{"compound": "adsorbate-free Ir(111)", "system": "surface Ir atom (bonded to 9 Ir, and to N of the adsorbate; 0.1 Å above the adsorbate-free surface's top heavy atom) beside reacted SiH2(NHtBu)2 (split into C8H20N2Si (on Ir) and 2 × H (on Ir)), coverage = 0.63/nm2", "method": "r²SCAN ΔSCF on r²SCAN+rVV10 geometries", "remark": "its lab check passed, but had no case like this; other products may be lower", "Ir 4f7/2 core-level binding energy (CLBE, Fermi-level reference, aligned to one measured peak) [eV]": 60.63, "Ir 4f7/2 core-level shift with respect to the substrate line [eV]": -0.18, "ΔBE_initial(Ir 4f7/2) vs. substrate peak [eV]": -0.26, "Ir 4f7/2 core-level shift from the substrate line (final-state part only) [eV]": 0.08}